First-principles data

Q: What does r2SCAN give for TaZrPb2O6 (R3m)?
A: The density of states within about 0.2 eV of the Fermi level is 0.433 states/eV per atom.

Task: estimate the r2SCAN result for WZn2CuAs4 (I-42m).
Answer: density of states within about 0.2 eV of the Fermi level 0.498 states/eV per atom

Q: What does r2SCAN give for HfPd2Si2 (I4/mmm)?
A: The density of states within about 0.2 eV of the Fermi level is 0.452 states/eV per atom.

Q: What does r2SCAN give for MoPd4 (R-3m) (+1.5% biaxial strain in the (0001) plane)?
A: The density of states within about 0.2 eV of the Fermi level is 1.259 states/eV per atom, the energy relative to the unstrained cell is 8.213 meV/atom and the mean in-plane stress, positive in tension is 5.562 GPa.

Q: What does HSE06 give for TaCu2In (Fm-3m) (+1% biaxial strain in the (110) plane)?
A: The density of states within about 0.2 eV of the Fermi level is 0.366 states/eV per atom, the mean Fermi velocity is 4.684 10⁵ m/s, the energy relative to the unstrained cell is 2.337 meV/atom and the mean in-plane stress, positive in tension is 2.345 GPa.

Task: estimate the LAK result for Sc2HfIr2 (P-3m1) (+1.5% uniaxial strain along [11-20]).
Answer: density of states within about 0.2 eV of the Fermi level 0.574 states/eV per atom

Task: estimate the HSE06 result for Ga2AgZr (P4/mmm).
Answer: density of states within about 0.2 eV of the Fermi level 0.279 states/eV per atom and mean Fermi velocity 7.775 10⁵ m/s

Task: estimate the r2SCAN result for A15 Ta3Ge.
Answer: density of states within about 0.2 eV of the Fermi level 1.012 states/eV per atom

Task: estimate the HISS result for TiGaSi (Cmcm) (at 9 GPa).
Answer: density of states within about 0.2 eV of the Fermi level 0.284 states/eV per atom

Task: estimate the HSE06 result for TiGe (P6_3/mmc).
Answer: density of states within about 0.2 eV of the Fermi level 0.161 states/eV per atom and mean Fermi velocity 2.847 10⁵ m/s

Q: What does r2SCAN give for ReFe2Ni (P4/mmm) (at 2.5 GPa) (remark: doubtful: two programs disagree under PBEsol)?
A: The density of states within about 0.2 eV of the Fermi level is 1.188 states/eV per atom.

Task: estimate the r2SCAN+rVV10 result for NiGe (P4/nmm).
Answer: density of states within about 0.2 eV of the Fermi level 0.291 states/eV per atom and mean Fermi velocity 6.387 10⁵ m/s

Task: estimate the HSE06 result for Zn2Ag2Al (I4/mmm).
Answer: density of states within about 0.2 eV of the Fermi level 0.225 states/eV per atom

Q: What does r2SCAN-L give for Pd4W (R-3m)?
A: The density of states within about 0.2 eV of the Fermi level is 1.262 states/eV per atom.

Task: estimate the LDA result for Al2V6C (Immm).
Answer: density of states within about 0.2 eV of the Fermi level 0.707 states/eV per atom

Task: estimate the SCAN+rVV10 result for NiMoTi2 (P4/mmm).
Answer: density of states within about 0.2 eV of the Fermi level 0.890 states/eV per atom

Task: estimate the r2SCAN result for AlZn2Y3 (P4/mmm).
Answer: density of states within about 0.2 eV of the Fermi level 0.729 states/eV per atom

Task: estimate the HSE06+D3(BJ) result for Hf3S2Se2Te2 (P3m1) ((0001) in-plane biaxial strain of -0.75%).
Answer: density of states within about 0.2 eV of the Fermi level 0.144 states/eV per atom, energy relative to the unstrained cell 1.160 meV/atom and mean in-plane stress, positive in tension -1.009 GPa

Task: estimate the r2SCAN result for Cu3PSe4 (P-43m) ((001) in-plane biaxial strain of -1%).
Answer: density of states within about 0.2 eV of the Fermi level 0.313 states/eV per atom, energy relative to the unstrained cell 0.947 meV/atom and mean in-plane stress, positive in tension -0.771 GPa

Q: What does LDA give for NiAs-type ScTe (P6_3/mmc) ((11-20) in-plane biaxial strain of -1%)?
A: The density of states within about 0.2 eV of the Fermi level is 0.773 states/eV per atom, the energy relative to the unstrained cell is 1.998 meV/atom and the mean in-plane stress, positive in tension is -1.334 GPa.

Task: estimate the PBEsol result for HfSiCSn (R3m).
Answer: density of states within about 0.2 eV of the Fermi level 0.675 states/eV per atom and mean Fermi velocity 2.461 10⁵ m/s

Task: estimate the HSE06 result for Cd2Nb (P6/mmm).
Answer: density of states within about 0.2 eV of the Fermi level 0.501 states/eV per atom, mean Fermi velocity 3.423 10⁵ m/s, shear modulus (Hill average) 58.06 GPa, Young's modulus (Hill average) 148.8 GPa, elastic constant C11 184.4 GPa and elastic constant C12 94.09 GPa

Q: What does HSE06 give for AlAgIrMg (F-43m) (lattice fixed to that of MgIrRhAl)?
A: The density of states within about 0.2 eV of the Fermi level is 0.266 states/eV per atom and the mean Fermi velocity is 10.79 10⁵ m/s.

Q: What does r2SCAN give for Cr3Si-type SnMo3 (-3% biaxial strain parallel to (001), zero out-of-plane strain)?
A: The density of states within about 0.2 eV of the Fermi level is 0.537 states/eV per atom, the energy relative to the unstrained cell is 56.68 meV/atom and the mean in-plane stress, positive in tension is -19.84 GPa.

Task: estimate the HSE06 result for Mo2HfTaP4 (Amm2) (lattice fixed to that of TaNbMo2P4).
Answer: density of states within about 0.2 eV of the Fermi level 0.218 states/eV per atom

Q: What does BLYP give for CsCl-type FeV (remark: doubtful)?
A: The density of states within about 0.2 eV of the Fermi level is 1.171 states/eV per atom, the mean Fermi velocity is 3.127 10⁵ m/s, the spin polarisation near the Fermi level is 51.32 % and the largest spin moment on one atom is 1.436 μB.
As measured, it has an ordered moment of 0.9 μB (for Fe, ordered alloy, sublattice average, slight atomic disorder, neutron diffraction).

Task: estimate the optPBE-vdW result for Y2GaSi2 (P4/mbm) (remark: doubtful: the k-mesh, or the interpolation on it, may be too coarse).
Answer: density of states within about 0.2 eV of the Fermi level 0.424 states/eV per atom

Task: estimate the OFR2 result for GaCuPt2 (P4/mmm) (lattice fixed to that of Pt2CuAl).
Answer: density of states within about 0.2 eV of the Fermi level 0.191 states/eV per atom and mean Fermi velocity 5.911 10⁵ m/s

Task: estimate the AM05 result for Al4NiLaGe2 (R-3m) ((0001) in-plane biaxial strain of -1%).
Answer: density of states within about 0.2 eV of the Fermi level 0.234 states/eV per atom

Q: What does rSCAN give for CuWTa2 (Fm-3m)?
A: The density of states within about 0.2 eV of the Fermi level is 0.791 states/eV per atom and the mean Fermi velocity is 3.561 10⁵ m/s.

Q: What does r2SCAN give for Ag2Au3 (C2/m) ((001) in-plane biaxial strain of -1.2%)?
A: The density of states within about 0.2 eV of the Fermi level is 0.255 states/eV per atom, the energy relative to the unstrained cell is 1.545 meV/atom and the mean in-plane stress, positive in tension is -1.225 GPa.

Task: estimate the r2SCAN result for In3Ir2Sc3 (P-62m) (lattice fixed to that of Ti3Ir2In3).
Answer: density of states within about 0.2 eV of the Fermi level 0.565 states/eV per atom